r²SCAN+U run on Mo2O5 in C2/c finished: average altermagnetic (AM) splitting of opposite-spin bands = 0.280 eV